Compound & Space group & Case & Theory & Remark & Result & experiment \\
\hline
GaNTi6 & - & (11-20) surface slab, approximately 12 Å thick, indexed in the ordered unit cell, with Hf on the outermost Ti sites & GGA-PBEsol & - & vacuum work function 3.62 eV & - \\
AsGa5InSb5 & #3 & - & HSE06 hybrid DFT & - & theoretical max. energy gap near EF 0.570 eV; theoretical electronic gap between occupied and empty levels 0.570 eV & - \\
AlClS & #11 & Hg atom occupying an Al lattice site, substitution level 1/8 & mTASK & - & theoretical max. energy gap near EF 3.433 eV; theoretical electronic gap between occupied and empty levels 0.614 eV & - \\
Cu2Se4SnTl2(110) slab & #42 & slab thickness = 16.0 Å & SOGGA & doubtful: it includes the strain energy of another functional's geometry & surface energy 0.21 J m⁻² & - \\
AsNbO4 & P-1 & sheet, 2 layers & HISS+SOC & - & theoretical energy band gap 4.73 eV & - \\
Fe2Pd8Ag & C2/m & - & GGA-PBEsol & - & unit-cell parameter a 13.79 Å; b-axis length 3.875 Å; cell length c 6.162 Å; theoretical density 11.27 g/cm³; avg. NN distance rNN 2.632 Å; β (conventional cell) 106.5 ° & - \\
Al6Cu2RuW(010) slab & #38 & slab thickness = 6.4 Å & GGA-PBEsol & doubtful & DOS within ~0.2 eV of EF 0.445 states/eV per atom & - \\
iridium & - & substitutional Ag atom, substitution level 1/27 & GGA-PBEsol & - & unit-cell parameter a 3.840 Å; ⟨dNN⟩ (dopant site, 12-fold coordination) 2.747 Å; atomic volume change ΔΩ/Ω0 0.543 % & - \\
AgIBr2 & C2/m & (100) surface, 14.7 Å film & GGA-PBEsol & - & surface energy 0.09 J m⁻² & - \\
1T-niobium(IV) sulfide & - & Zn atom occupying a Nb lattice site, substitution level 1/9 & r²SCAN-L & - & DOS within ~0.4 eV of EF 0.449 states/eV per atom & - \\
CaCuBi & P-62m & (10-10) surface, 6.2 Å film & r²SCAN+D3(BJ)-ATM & - & surface energy 0.96 J m⁻² & - \\
H-phase AlCTi2 & - & Cr atom occupying a Ti lattice site, substitution level 1/16 & r2SCAN meta-GGA & - & unit-cell parameter a 3.041 Å; cell length c 13.62 Å; ⟨dNN⟩ (dopant site, 3-fold coordination) 1.998 Å; atomic volume change ΔΩ/Ω0 -1.668 % & - \\
Al2GaN2P & #156 & neutral interstitial P, 24-atom host supercell & HSE06 hybrid DFT & - & DOS within ~0.4 eV of EF 0.058 states/eV per atom & - \\
NaO4Ti2 & #227 & neutral N interstitial, 28-atom host supercell & DFT-LDA & - & DOS within ~0.4 eV of EF 0.328 states/eV per atom & - \\
BaCaPt3Cu & R3m & - & SevenNet-0 (machine-learned potential) & - & average volume per atom 20.1 Å³ per atom & - \\
C6NbTa4V & #156 & - & HSE06 hybrid DFT & - & DOS within ~0.4 eV of EF 0.278 states/eV per atom & - \\
C8Ta5Zr3 & #12 & neutral Zr-site vacancy (site 2 of 2), 48-atom host supercell & GGA-PBEsol & - & DOS within ~0.4 eV of EF 0.266 states/eV per atom & - \\
Au2Cu3InSn6 & P-3m1 & (10-10) surface, 3.7 Å film & HSE06 hybrid DFT & doubtful: it includes the strain energy of another functional's geometry & surface energy 0.51 J m⁻² & - \\
Ga2Te5 & C2/m & sheet, 2 layers & PET-OMAD-S+D3(BJ) (machine-learned potential) & - & energy of cleavage 0.65 J m⁻² & - \\
indium digermanate & #227 & Zr atom occupying an In lattice site, substitution level 1/8 & r²SCAN+rVV10 & - & theoretical max. energy gap near EF 2.251 eV; theoretical electronic gap between occupied and empty levels 0.000 eV & undoped In2Ge2O7 (C2/m): band gap 4.43 eV \\
Al5As8GaIn2 & #6 & - & HSE06 hybrid DFT & - & theoretical max. energy gap near EF 1.721 eV; theoretical electronic gap between occupied and empty levels 1.721 eV & - \\
AuGa2InLa & - & (100) surface slab, t_film ≈ 9 Å, surface ∥ parent {100}_tet & GGA-PBEsol & - & vacuum work function 4.03 eV & - \\
ordered In0.4Al0.6N(100) slab & #5 & slab thickness = 14.6 Å & GGA-PBEsol & - & ionization energy 4.12 eV & - \\
Pd6ZnZr & #123 & neutral Zr-site vacancy, 32-atom host supercell & GGA-PBEsol & - & DOS within ~0.4 eV of EF 0.795 states/eV per atom & - \\
BaPdAs & P-6m2 & (11-20) surface, 10.8 Å film & TM & doubtful: it includes the strain energy of another functional's geometry & surface energy 0.96 J m⁻² & - \\
Pt3Bi2Se2 & I213 & Pd substituting for Pt, 1 in 12 & r2SCAN meta-GGA & - & substitution energy -0.14 eV & - \\
Ta3Ru2Al & P4/mmm & - & PBEsol+DMFT & - & largest screened d-shell local moment in the paramagnetic phase 0.060 μB; maximum equal-time d-shell moment 1.498 μB & - \\
CGe3Sn2 & #44 & - & GGA-PBEsol & - & bulk elastic modulus 69 GPa & - \\
YHfCu4 & P4/mmm & (110) surface, 9.4 Å film & r2SCAN meta-GGA & - & avg. NN distance rNN 2.617 Å; height difference between the highest and lowest nuclei in the film 7.830 Å; smallest interatomic separation 2.492 Å & - \\
BiCaNa3Sb2Sr2 & #38 & - & HSE06 hybrid DFT & - & theoretical minimum vertical band gap 1.295 eV; directionally averaged hole effective mass (harmonic mean) 0.291 m_e & - \\
Al3Rh2Ru & #123 & neutral Ru antisite on the Al site (14-fold site), 24-atom host supercell & HSE06 hybrid DFT & doubtful: a missing or small moment may come from starting with too little spin, or none & DOS within ~0.4 eV of EF 0.244 states/eV per atom & - \\
K3Nb2O9Zr & #164 & neutral interstitial Zr, supercell size: 30 atoms, reference: pure elements & HSE06 hybrid DFT & doubtful: it includes the strain energy of another functional's geometry & defect formation energy -4.45 eV & - \\